Calculated properties

| Crystal | Space group | Case | Functional | Remark | Result |
|---|---|---|---|---|---|
| metallic silver | - | migration of the Cr_Ag–V_Ag pair, path: the lowest for long-range travel | RPBE | a rival form or path lies close; the same calculation in PBEsol missed its lab check | ΔV_m (> 0 if the migration barrier rises under compression) 3.3 Å^3; dE_m/dε for in-plane biaxial strain, (111) plane (ε > 0 in tension, min. over orientations) -25 meV/%; highest slope of migration energy vs. tensile biaxial strain in the (111) plane among hop orientations -11 meV/%; (∂E_m/∂ε)_min over orientations, uniaxial stress along [100], tension positive -45 meV/%; maximum strain derivative of the migration barrier over orientations, uniaxial stress along [100] (tensile strain positive) 19 meV/% |
| SiO₂(101) (α-cristobalite, 4.9 Cl/nm²) | - | etch step (*O)3SiCl + Cl2(g) → (*O)2SiCl2 + *OCl (Cl2 breaking the Si-O back bond), cell area 1.63 nm² | r2SCAN+rVV10 | - | barrier ZPE correction (referenced to the adsorbed initial state) -0.02 eV; zero-point correction to the barrier measured from the separated reactants 0.00 eV; ΔE_ZPE of adsorption into the pre-reaction state 0.02 eV; ΔE_ZPE for forming the product from the separated reactants 0.01 eV |
| reaction Zr(CH2)(CH3)Cp2* → Zr(CH3)Cp2* + CH2* on Al-terminated D023-ZrAl3(110) | - | - | RPBE//rev-vdW-DF2 | this method puts whole depositions too far uphill | surface reaction energy ΔE, each adsorbate in its own cell -0.07 eV |
| TiSi2 | Fddd | free-standing 3.09 nm thick (010) film, with a the shortest axis and c the longest, 45 atomic layers, both faces Si-terminated and cut 0.72 Å above the next Ti layer, 300 K, current along [10-1] | RPBE on rescaled r2SCAN geometries | not checked against measurements | width-normalized ballistic conductance 18.7 G₀/nm; ballistic conductance per unit cross-sectional area 0.465 ×10¹⁵ S/m²; ballistic conductance per unit area normalised by its bulk value 0.807; ratio of electrical conductivity to that of the bulk for a common constant relaxation time 0.617 |
| gallium mononitride | - | Mn-Sc pair (Mn_Ga–Sc_Ga), charge -1, spin 5/2, about Cs symmetry, nucleus: Mn with 4 N at 2.06 to 2.08 Å, part of the defect and with the most spin | HSE06 | transition-metal guests' couplings missed their lab check; the orbital term is left out, and may be large | isotropic hyperfine constant a of ⁵⁵Mn -107 MHz; dipolar part T of the ⁵⁵Mn hyperfine interaction (A∥ = a_iso + 2T) -0.37 MHz |
| F on N's site with added H near the interface of Si3N4 on the polar faces of GaN | - | depth 6.1 Å in the GaN, Ga-polar (0001) face against Si₃N₄, interface 1 | HSE06 | one site in one model | net magnetic moment (spin only) in charge state +2 1 μB; maximum on-site spin moment from Hirshfeld partitioning, on Ga, charge state +2 0.35 μB |
| cubic BN | F-43m, no. 216 | zinc on the boron site, charge +1, spin 1, about C3v symmetry, nucleus: N with 3 B at 1.52 to 1.54 Å and 1 Zn at 1.83 Å, with the most spin, mean of 3 alike | HSE06 | - | ¹⁴N HFC principal value A_ii (lowest in magnitude) -1.56 MHz; ¹⁴N principal hyperfine coupling constant (middle by magnitude) -2.98 MHz; ¹⁴N HFC tensor principal value of greatest magnitude 22.6 MHz; core-polarization correction to the ¹⁴N Fermi-contact hyperfine coupling -8.97 MHz |
| 2×1-reconstructed Ge(001), otherwise H-terminated | - | reaction SiH3CH3(g) → SiH2CH3* + H* (dissociative adsorption; SiH2CH3 goes to the Ge atom and H to the Sn atom) at the two atoms of one dimer (bare Ge and bare Sn), 2.56 nm² supercell | RPBE//r2SCAN+rVV10 | not checked against measurements | binding energy before reaction (negative if bound) 0.23 eV; reaction energy relative to the separated reactants -0.51 eV |
| monolayer HfSe2 on a polar monolayer of CuBiP2Se6 | - | √3×√3 on 1×1 cells, rotated by 30°, the polar layer strained to fit, the polar layer's dipole away from HfSe2, which lies on its side without the Cu | optB86b-vdW | not checked against measurements; sensitive to the choice of valence shells | interlayer binding energy E_b 21.67 meV Å⁻²; spacing of the atomic planes bounding the van der Waals gap 3.120 Å |
| gaseous Zn(MeCp) | - | name: (methylcyclopentadienyl)zinc | G0W0@ωB97X-D3(BJ)//ωB97X-D3(BJ) | not checked against measurements | BE of occupied level 1 (levels counted from the highest, degeneracies grouped) 7.7 eV; BE of occupied level 2 (levels counted from the highest, degeneracies grouped) 8.3 eV; BE of occupied level 3 (levels counted from the highest, degeneracies grouped) 8.5 eV; BE of occupied level 4 (levels counted from the highest, degeneracies grouped) 12.4 eV; BE of occupied level 5 (levels counted from the highest, degeneracies grouped) 12.7 eV; BE of occupied level 6 (levels counted from the highest, degeneracies grouped) 13.4 eV |
| amorphous indium gallium zinc oxide with an atomic ratio of In:Ga:Zn = 3:2:1 | - | O atom (bonded to 2 In and 1 Ga; to 2 In, 1 Ga and 1 Zn without the defect; 3.62 Å from the defect) at an O vacancy holding one H (charge +1; as H on metal; the missing O was bonded to 1 In, 1 Ga and 1 Zn; nearest metals Ga at 1.7 Å, In at 2.0 Å, Zn at 3.2 Å, Ga at 3.2 Å and In at 3.7 Å) | LAK on r2SCAN geometries | such values missed their lab check; a learned potential made the glass; includes a lasting rearrangement of the glass | oxygen-17 quadrupolar coupling C_Q 5.05 MHz |
| antipolar orthorhombic (Pbca) Hf₀.₅Zr₀.₅O₂ co-doped with 6.25 cat.% Ge and 6.25 cat.% Ce | - | relaxed lattice parameters and positions (zero stress), one Hf₁₄Zr₁₄Ge₂Ce₂O₆₄ SQS, no configurational averaging | r2SCAN+rVV10 | not checked against measurements | ΔE vs. Pca2_1 8.3 meV per formula unit |
| elemental tantalum | Im-3m, no. 229 | P–vacancy complex, P coordinated by 14 Ta, vacancy formation energy included, P referenced to gas-phase P2 | r²SCAN | not checked against measurements | solution energy without ZPE correction -1.55 eV; solution energy E_sol including zero-point energy -1.55 eV |
| bixbyite yttrium sesquioxide | - | Si-Zr pair (Si_Y–Zr_Y), charge +1, spin 1/2, on the Y site with 6 O at a mean 2.28 Å and the Y site with 6 O at a mean 2.28 Å, about C1 symmetry, nucleus: Y with 6 O at 2.21 to 2.66 Å, 3.98 Å from the atom with the most spin | r2SCAN on HSE06 geometries | hardly checked against measurements for such a metal; this charge is never the stable one; the isotropic part lacks core polarization | A_iso(⁸⁹Y) -34.4 MHz; A_dip(⁸⁹Y) (A∥ = A_iso + 2A_dip) -3.50 MHz |
| titanium monoaluminide | P4/mmm, no. 123 | cleavage along the (101) plane, CuAu-I type, split between planes spaced 1.42 Å apart, Ti and Al in the top layer of each half | r2SCAN+rVV10 on r2SCAN geometries | not checked against measurements; r2SCAN probably overstates the clean faces' magnetism | relaxed work of separation W_sep in the 1×1 surface cell (both surfaces combined) 4.58 J m⁻²; rigid W_sep (both faces together, unrelaxed) 4.66 J m⁻²; peak cohesive stress in unrelaxed cleavage, approximated by the stress at r2SCAN's peak-stress opening 25.6 GPa |
| the aqueous cleavage of the Ga-N bond of Ga(OH)F(H2O)-NHGa(OH)2(H2O) (a cluster model of GaN) by HF2⁻ | - | 3 further explicit waters, etchant at 1 mol/L, a path on which the metal first binds the new group | LC-ωPBE-D3(BJ)/SMD//B3LYP-D4 | this method missed its lab check; the change with temperature is unreliable; the metal has fewer neighbors than in many solids, so may react far more easily than its film; the metal may hold too few waters; ωB97M-V's barriers on metals are below measured ones; forms with a further bridge, which can be much lower, were left out | base-10 logarithm of the per-bond Eyring rate in s⁻¹ at 80 °C and an etchant concentration of 1 mol L⁻¹ 3.0 |
| aluminium antimonide | - | Rh substitutional on Al (Rh_Al) | r2SCAN+rVV10 with HSE06 band edges | spin-orbit coupling matters here, and is left out; less sure for a partly filled d or f shell | donor level (+/0) above E_v 0.56 eV; donor level (+/0) below E_c 1.19 eV; acceptor level (0/-) above E_v 0.94 eV; acceptor level (0/-) below E_c 0.82 eV; double acceptor level (-/2-) above E_v 1.40 eV; double acceptor level (-/2-) below E_c 0.36 eV |
| rutile (titanium(IV) oxide) | - | Mo substitutional on Ti (Mo_Ti), charge +1, spin 1/2, about Cs symmetry, nucleus: Ti with 6 O at 1.93 to 2.01 Å, 3.61 Å from the atom with the most spin, mean of 2 alike | r2SCAN on HSE06 geometries | not checked against measurements; its structure isn't quite that of the measured centre | quadrupole coupling constant eQV_zz/h for titanium-47 -17.8 MHz |
| aluminium arsenide | F-43m, no. 216 | Si_Al at the Al core of the 30° Shockley partial dislocation, Burgers vector 1/6⟨112⟩, line along ⟨110⟩, glide plane (111), core structure: glide set, with its core atoms paired along the line, one defect per 16.1 Å of line | r²SCAN | - | shortest bond length of Si at the dislocation core in the +1 charge state 2.37 Å; q_Löwdin(Si) at the dislocation core, defect charge q = +1 0.21 e; lowest-energy site to core center distance (q = +1) 0.6 Å; excess Voronoi volume of its most stable site in the clean dislocation core, for charge state +1 1.9 % |
| silicon dangling bond back-bonded to three silicon atoms near the interface of Al₂O₃ with Si(001) | - | 0.9 Å into the Si from interface 1, the upper (001) face of Si against Al2O3, total charge 0, reaction: Si-H + NH3 → Si-NH2 + H2 | RPBE | one path at one site in one model; an end point may not be fully relaxed; the path dips below its start; not checked against measurements | energy of the reaction's starting structure, taking the isolated uncharged passivated site plus NH₃ in vacuum as zero 1.54 eV |
| CF₃C(O)O on Ir(100) | - | - | optB88-vdW//rev-vdW-DF2 | the same calculation in rev-vdW-DF2 missed its lab check | formation energy w.r.t. H₂O(g) + CH₄(g) + HF(g) + H₂(g) 3.42 eV |
| orthorhombic (Pca2_1) Hf₀.₅Zr₀.₅O₂(001) ferroelectric capacitor with Ti-terminated TiN(111) electrodes at zero bias | - | 8 cation planes thick, ordered alloy, rock-salt TiN strained to fit the film, abrupt single-domain model, polarization counted from cubic fluorite, with Zr in place of all the outermost cations at its top interface, polarized toward the top interface | TASK on r2SCAN+rVV10 geometries | not checked against measurements; electrons in the film probably pin an interface's barrier; the reference film became distorted at an interface | top-contact Schottky barrier for electrons minus that of the stoichiometric contact -0.13 eV |
| bixbyite diindium trioxide | - | Se substitutional on O (Se_O), net spin moment: 0 μB for charge +6, 1 μB for charge +5 | HSE06 | it has rearranged away from the named sites; one charge is never the lowest (negative U); an unsure charge correction; such values missed their lab check | reorganisation energy λ for q = +6, starting at the q = +5 equilibrium geometry 2.47 eV |
| reaction Rh(EtCp)(chd)* → Rh(EtCp)* + chd* on Rh(111) precovered with 1.3 (EtCp) per nm² | - | 1.57 nm² cell, chd: 1,3-cyclohexadiene | harmonic transition-state theory on rev-vdW-DF2 | this method missed its lab check on clean surfaces' barriers; a lower path may have been missed; only an estimate, as no saddle converged; may be too fast, as any rise to the separated fragments isn't counted | log10(k_f/s⁻¹) at 200 °C -15.2; log10(k_f/s⁻¹) at 300 °C -10.2; log10(k_f/s⁻¹) at 400 °C -6.7; log10 of the reactive sticking coefficient at 300 °C, neglecting site blocking by the layer -17.4 |